InBiGaAlSb<sub>4</sub> in I-4, #82 was studied in PBEsol (remark: doubtful: the cell and its end members may not have kept one structure), where its ΔE<sub>mix</sub> vs. I-42m In<sub>2</sub>GaAlSb<sub>4</sub> and I-42m Bi<sub>2</sub>GaAlSb<sub>4</sub> equals 21.18 meV/atom.